Y₇TaIr₆Au₂ (Imm2, No. 44), widely separated impurity pair | HSE06 (remark: doubtful: it includes the strain energy of another functional's geometry) | pair interaction energy E_int (negative values indicate attraction) -0.420 eV
ScTa₅Nb₁₀C₈ (Pm, No. 6), small pair separation | r²SCAN+SOC (remark: doubtful: it includes the strain energy of another functional's geometry) | pair interaction energy E_int (negative values indicate attraction) 0.122 eV
Mg₁₂CSe₁₁ (P1, No. 1), small pair separation | PET-OMat-S (machine-learned potential) | pair interaction energy E_int (negative values indicate attraction) 0.508 eV
Zr₂Sc₁₆As₆P₉S₃ (P1̄, No. 2), mid pair | vdW-DF-cx (remark: doubtful: it includes the strain energy of another functional's geometry) | pair interaction energy E_int (negative values indicate attraction) -0.003 eV